First-principles data

According to r2SCAN+rVV10//rev-vdW-DF2, decomposition of SiH3CH3* to CH3* + SiH3* on t-WSi2(112) with Si termination and a precoverage of 16.9 F/nm² (A = 1.24 nm²) (remark: the same calculation in rev-vdW-DF2 missed its lab check on clean surfaces' barriers; the layer has a lower arrangement that the search missed; the barrier may be too high, as the path starts above the reactants' lowest state; the surface itself rearranges; counts from the reactant's rearranged layer; the top may be too high, as its layer is in a higher form than the reactant's; may include a further rebuilding of the surface; only an estimate, as no saddle converged; it binds differently on the clean surface) has a ΔE_a,app (covered − clean), with gas-phase reference states of 4.83 eV. At the LC-ωPBE level, a threefold-coordinated Si atom with one dangling bond and three O neighbours, near the interface between SiO2 and Si(110) (4.3 Å into the amorphous SiO2 from interface 2, total charge 0, reaction: Si• + H2O → Si-OH + H) (remark: one path at one site in one model; an end point may not be fully relaxed; not checked against measurements) shows a final-state energy, E_FS, with the bare neutral dangling bond and H2O in the gas phase as the energy zero of -0.42 eV. According to HSE06, the Mg_Al-Zr_Al complex in aluminium nitride (charge +1, spin 1/2, about Cs symmetry, nucleus: Al with 4 N at 1.89 to 1.90 Å, 2.85 Å from the atom with the most spin) (remark: rough, as it's sensitive to the k-mesh; the isotropic part lacks core polarization) has a ²⁷Al isotropic hyperfine coupling constant of 9.00 MHz and a b(²⁷Al) = (A_∥ − A_iso)/2 of 0.44 MHz. At the HSE06 on r2SCAN geometries level, an O atom (bonded to 3 In; to 4 In without the defect; 3.38 Å from the defect) at an O vacancy (charge +2; the missing O was bonded to 2 In and 1 Zn; nearest metals Zn at 1.7 Å, In at 2.5 Å, In at 2.6 Å, In at 3.4 Å and In at 3.5 Å) in amorphous indium gallium zinc oxide with an atomic ratio of In:Ga:Zn = 10:1:1 (remark: such values missed their lab check; a learned potential made the glass) shows a ¹⁷O C_Q of 5.54 MHz. At the binary-encounter-Bethe (BEB) theory on G0W0 levels//ωB97X-D3(BJ) level, gaseous BH2(NMe3) (name: dihydrido(trimethylamine)boron) (remark: not checked against measurements) shows a Maxwellian-averaged ionization rate coefficient at an electron temperature of 2 eV of 1.6e-15 m³/s, a Maxwellian-averaged ionization rate coefficient at an electron temperature of 3 eV of 6.7e-15 m³/s, a Maxwellian-averaged ionization rate coefficient at an electron temperature of 5 eV of 2.8e-14 m³/s and a Maxwellian-averaged ionization rate coefficient at an electron temperature of 10 eV of 1.2e-13 m³/s. At the TASK level, an O vacancy with added H and F near the interface of monoclinic HfO2(001) on amorphous SiO2 (z = 0.2 Å into m-HfO2, with z = 0 at interface 1) (remark: one site in one model; a metastable level in HSE06; the same calculation in HSE06 missed its lab check) shows a trap energy above the monoclinic HfO2 valence band, +1/0 transition of 1.30 eV. According to optB88-vdW//rev-vdW-DF2, the reaction Al(CH3)2Cl* → Al(CH3)2* + Cl* on Al/Ni-terminated NiAl(110) precovered with 7.5 CH3 per nm² (0.94 nm² cell) (remark: the same calculation in rev-vdW-DF2 missed its lab check on clean surfaces' barriers; the layer has a lower arrangement that the search missed; the barrier may be far too high, as the path may not begin at the reactant's lowest pose; the layer rearranges into a higher form than its reference, and a lower one may exist; it binds differently on the clean surface) has a ΔE_a,app (covered − clean), with gas-phase reference states of 1.13 eV. At the r2SCAN+rVV10 level, anatase TiO2 with 1 B for Ti and 1 F for O in 16 formula units (lowest arrangement found, stress-free, space group P1, the ideal anatase cell's axes a ≤ b) (remark: this method missed its lab check; the cell is polar, so this may be a frozen ferroelectric's response) shows a frequency of the soft mode polarized along a of 264 cm⁻¹, a soft TO mode frequency for E ∥ b of 260 cm⁻¹, a frequency of the c-polarised soft phonon of 335 cm⁻¹, a soft-mode fraction of the ionic dielectric constant along a of 0.26, a Δε_soft/ε_ion along b of 0.27 and a soft-mode fraction of the ionic dielectric constant along c of 0.30.